Computed values

According to r2SCAN, perovskite SnBaO₃ has a ρ of 7.16 g cm⁻³, an energy above the lowest-energy combination of other phases of -36 meV/atom and an energy of cohesion of 5.23 eV per atom. In experiments on SnBaO3 (Pm-3m), the density is 7.24 g/cm³. According to PBEsol, SrAg2 (Imma) has a ρ of 6.85 g cm⁻³, an energy above the lowest-energy combination of other phases of -36 meV/atom and a density of states at the Fermi energy of 0.36 per eV per atom. According to r2SCAN, monoclinic Gd₅Te₇ (C2/m) has a ρ of 6.61 g cm⁻³, an energy above the lowest-energy combination of other phases of 1 meV/atom and an energy of cohesion of 4.65 eV per atom. According to r²SCAN+rVV10, tetragonal Cu₅Sm₄P₇ (I4̄2m) has a ρ of 6.81 g cm⁻³, an energy above the lowest-energy combination of other phases of 72 meV/atom and a density of states at the Fermi energy of 0.15 per eV per atom. According to revTPSS, orthorhombic CuPd₃Ca₄ (Pmm2) has a ρ of 4.90 g cm⁻³ and a density of states at the Fermi energy of 0.38 per eV per atom. According to r²SCAN+rVV10, monoclinic GeTe₂O₆ (P2₁/c) has a ρ of 5.27 g cm⁻³, an energy above the lowest-energy combination of other phases of 7 meV/atom and an energy of cohesion of 4.28 eV per atom. According to PBE0, Ba8Sr23TiO32 (Pmmm) has a ρ of 5.29 g cm⁻³ and an energy above the lowest-energy combination of other phases of 90 meV/atom. At the r2SCAN level, HfMoN2 (R-3m) shows a ρ of 11.53 g cm⁻³, an energy of cohesion of 6.46 eV per atom and a density of states at the Fermi energy of 0.421 per eV per atom. According to r2SCAN, Ac4Pt3Te (P63/mmc) has a ρ of 10.41 g cm⁻³, an energy above the lowest-energy combination of other phases of -2 meV/atom, an energy of cohesion of 5.59 eV per atom and a density of states at the Fermi energy of 0.18 per eV per atom. At the r2SCAN level, monoclinic Al₇Co₂Fe₂ (C2/m) shows a ρ of 4.77 g cm⁻³, an energy above the lowest-energy combination of other phases of 53 meV/atom, an energy of cohesion of 4.29 eV per atom and a density of states at the Fermi energy of 0.20 per eV per atom. According to r2SCAN, Au6InAl2 (C2/c) has a ρ of 13.58 g cm⁻³, an energy above the lowest-energy combination of other phases of 26 meV/atom, an energy of cohesion of 3.60 eV per atom and a density of states at the Fermi energy of 0.28 per eV per atom. According to r²SCAN+rVV10, rhombohedral SnAgSe₂ (R3̄m) has a ρ of 7.04 g cm⁻³, an energy above the lowest-energy combination of other phases of -14 meV/atom, an energy of cohesion of 3.37 eV per atom and a density of states at the Fermi energy of 0.23 per eV per atom. In the lab, SnAgSe2 (cubic, Fm-3m) shows a density of 6.98 g/cm³ (X-ray density). According to r2SCAN, orthorhombic AgCs₂F₄ (Cmce) has a ρ of 5.02 g cm⁻³, an energy above the lowest-energy combination of other phases of -8 meV/atom and an energy of cohesion of 3.43 eV per atom. At the r2SCAN level, trigonal Hf₃₆P (P3̄m1) (NM calculation) shows a ρ of 12.99 g cm⁻³, an energy of cohesion of 6.33 eV per atom and a density of states at the Fermi energy of 0.617 per eV per atom. According to r2SCAN, tetragonal CoMg₃Sc₂ (P4/mmm) has a ρ of 2.99 g cm⁻³, an energy above the lowest-energy combination of other phases of 1 meV/atom, an energy of cohesion of 3.14 eV per atom and a density of states at the Fermi energy of 0.24 per eV per atom. According to r2SCAN, tetragonal Al₈FeSc₂ (P4/mmm) has a ρ of 3.30 g cm⁻³, an energy above the lowest-energy combination of other phases of 14 meV/atom, an energy of cohesion of 4.18 eV per atom and a density of states at the Fermi energy of 0.30 per eV per atom.